Calculated properties

1. cubic silicon carbide (F-43m), 1/2[1-10](111) slip, shuffle set, free-electron concentration of 2×10²⁰ cm⁻³: HSE06 on r2SCAN geometries (remark: not checked against measurements) γ_usf with in-plane atomic positions held fixed and relaxation along the plane normal 4218 mJ/m²
2. GaP (F-43m), slip by 1/6[11-2] on (111), in the glide set, with 2×10²⁰ free holes per cm³: LDA on r2SCAN geometries (remark: not checked against measurements) γ_usf with in-plane atomic positions held fixed and relaxation along the plane normal 1403 mJ/m², γ-surface energy at the full slip vector, atoms relaxed only perpendicular to the slip plane 40.0 mJ/m²
3. rhombohedral gallium oxide (R-3c), 1/3[20-2-1](01-12) slip, cut between adjacent atomic planes with a spacing of 1.43 Å: HSE06 on r2SCAN geometries (remark: not checked against measurements; the true top may lie between two points) γ_usf, relaxed parallel as well as perpendicular to the slip plane 4223 mJ/m²
4. cubic nickel monoaluminide (Pm-3m), 1/2[1-11](110) slip: RPBE on r2SCAN geometries (remark: not checked against measurements) γ_usf, relaxed parallel as well as perpendicular to the slip plane 659 mJ/m²
5. cubic indium arsenide (F-43m), 1/6[11-2](111) slip, cut through the narrowly spaced double layer, i.e. the glide set: LDA on r2SCAN geometries (remark: not checked against measurements) γ_usf with in-plane atomic positions held fixed and relaxation along the plane normal 1094 mJ/m², γ-surface energy at the full slip vector, atoms relaxed only perpendicular to the slip plane 38.8 mJ/m²
6. cubic zinc selenide (F-43m), 1/6[11-2](111) slip, glide-set plane, 2% in-plane biaxial compression: LDA on r2SCAN geometries (remark: not checked against measurements) γ_usf with in-plane atomic positions held fixed and relaxation along the plane normal 884 mJ/m², γ-surface energy at the full slip vector, atoms relaxed only perpendicular to the slip plane 14.8 mJ/m²
7. orthorhombic copper germanide (Pmmn), slip on (001) with slip vector [010], glide-plane interlayer distance 1.48 Å, b the shortest and a the longest cell axis: PBEsol on r2SCAN geometries (remark: not checked against measurements) γ_usf with in-plane atomic positions held fixed and relaxation along the plane normal 1342 mJ/m²
8. hexagonal cadmium sulfide (P6_3mc), 1/3[-12-10](10-10) slip, cut between adjacent atomic planes with a spacing of 2.40 Å: DFT-r2SCAN (remark: not checked against measurements) γ_usf with in-plane atomic positions held fixed and relaxation along the plane normal 566 mJ/m², fractional slip displacement at the energy maximum, relaxed only along the plane normal 0.5, τ_max (relaxed only along the normal) 4.59 GPa
9. cubic zinc sulfide (F-43m), 1/6[11-2](111) slip, slip between the narrowly spaced planes (glide set), 10×10²⁰ conduction electrons per cubic centimetre: LDA on r2SCAN geometries (remark: not checked against measurements) γ_usf with in-plane atomic positions held fixed and relaxation along the plane normal 868 mJ/m², γ-surface energy at the full slip vector, atoms relaxed only perpendicular to the slip plane 24.6 mJ/m²
10. cubic gallium arsenide (F-43m), 1/2[1-10](111) slip, cut through the narrowly spaced double layer, i.e. the glide set: PBEsol on r2SCAN geometries (remark: not checked against measurements) γ_usf, relaxed parallel as well as perpendicular to the slip plane 1297 mJ/m²
11. cubic platinum (Fm-3m), 1/2[1-10](110) slip: PBEsol on r2SCAN geometries (remark: not checked against measurements) γ_usf with in-plane atomic positions held fixed and relaxation along the plane normal 697 mJ/m²
12. cubic ruthenium (Fm-3m), 1/6[11-2](111) slip, second-layer slip adjacent to an intrinsic SF, as for deformation twinning: LDA on r2SCAN geometries (remark: not checked against measurements) unstable stacking-fault energy with the perfect crystal as zero, atoms relaxed only normal to the slip plane 255 mJ/m², GSFE at full slip relative to the perfect crystal, out-of-plane relaxation only -413 mJ/m²
13. BN (F-43m), slip by 1/2[1-10] on (110): PBEsol on r2SCAN geometries (remark: not checked against measurements) γ_usf with in-plane atomic positions held fixed and relaxation along the plane normal 8529 mJ/m²
14. ZnTe (F-43m), slip by 1/2[1-10] on (111), in the shuffle set, with 10×10²⁰ free holes per cm³: LDA on r2SCAN geometries (remark: not checked against measurements) γ_usf, relaxed parallel as well as perpendicular to the slip plane 664 mJ/m²
15. Rh (Fm-3m), slip by 1/2[110] on (001): DFT-r2SCAN (remark: not checked against measurements) γ_usf with in-plane atomic positions held fixed and relaxation along the plane normal 1065 mJ/m², fractional slip displacement at the energy maximum, relaxed only along the plane normal 0.5, τ_max (relaxed only along the normal) 17.72 GPa
16. ZnO (P63mc), slip by 1/3[-12-10] on (10-10), between atomic planes 1.87 Å apart, with 10×10²⁰ free holes per cm³: LDA on r2SCAN geometries (remark: not checked against measurements) γ_usf with in-plane atomic positions held fixed and relaxation along the plane normal 1168 mJ/m²
17. cubic aluminum phosphide (F-43m), 1/2[1-10](111) slip, slip between the widely spaced atomic planes (shuffle): LDA on r2SCAN geometries (remark: not checked against measurements) γ_usf with in-plane atomic positions held fixed and relaxation along the plane normal 1197 mJ/m²
18. cubic lead telluride (Fm-3m), 1/6[-1-12](111) slip: DFT-r2SCAN (remark: not checked against measurements; the crystal is soft or unstable, so it depends on the cell's height) γ_usf with in-plane atomic positions held fixed and relaxation along the plane normal 260 mJ/m², fractional slip displacement at the energy maximum, relaxed only along the plane normal 0.8, τ_max (relaxed only along the normal) 2.16 GPa, γ-surface energy at the full slip vector, atoms relaxed only perpendicular to the slip plane 255 mJ/m²
19. rhombohedral alumina (R-3c), 1/3[2-1-10](01-12) slip, cut between adjacent atomic planes with a spacing of 1.35 Å: HSE06 on r2SCAN geometries (remark: not checked against measurements; a relaxation didn't converge; the crystal came apart on this path, so it's no barrier to slip) γ_usf with in-plane atomic positions held fixed and relaxation along the plane normal 4431 mJ/m²
20. cubic titanium carbide (Fm-3m), 1/2[110](001) slip: LDA on r2SCAN geometries (remark: not checked against measurements) γ_usf with in-plane atomic positions held fixed and relaxation along the plane normal 3337 mJ/m²
21. hexagonal osmium (P6_3/mmc), 1/3[-12-10](10-11) slip: LDA on r2SCAN geometries (remark: not checked against measurements) γ_usf, relaxed parallel as well as perpendicular to the slip plane 2047 mJ/m²
22. CdTe (F-43m), slip by 1/2[1-10] on (111), in the shuffle set, with 2×10²⁰ free holes per cm³: PBEsol on r2SCAN geometries (remark: not checked against measurements) γ_usf, relaxed parallel as well as perpendicular to the slip plane 387 mJ/m²
23. WSi2 (I4/mmm), slip by 1/2[1-11] on (110), between atomic planes 2.20 Å apart, under 3% compressive strain along the plane's normal, counting the work against that constant stress: PBEsol on r2SCAN geometries (remark: not checked against measurements) γ_usf with in-plane atomic positions held fixed and relaxation along the plane normal 2664 mJ/m²
24. hexagonal indium phosphide (P6_3mc), 1/3[-12-10](10-10) slip, cut between adjacent atomic planes with a spacing of 2.41 Å: DFT-r2SCAN (remark: not checked against measurements) γ_usf, relaxed parallel as well as perpendicular to the slip plane 961 mJ/m², normalised shear displacement at the peak of the γ-line, relaxed laterally and along the normal 0.5